Co4HfZrSi4 [C2/m, No. 12], -2% uniaxial strain along [100] by SevenNet-0 (machine-learned potential) => strain energy 2.692 meV per atom, applied uniaxial stress (σ > 0 for tension) -3.178 GPa
GeVCSn [R3m, No. 160] by LDA => cell volume per atom 17.0 Å³/atom
Sc2InGaO6 [P-3m1, No. 164], +0.75% uniaxial strain along [0001] by PBE => cell volume per atom 12.7 Å³/atom
delta-NbN, at 3 GPa by PBEsol => density of states N(E) averaged over approximately EF ± 0.2 eV 0.473 states/eV per atom, ⟨vF⟩ 8.523 10⁵ m/s